Computed values

Ag1 Rh1 Ti4 (P4/mmm) by HISS → average DOS within approximately ±0.2 eV of the Fermi level 0.402 states/eV per atom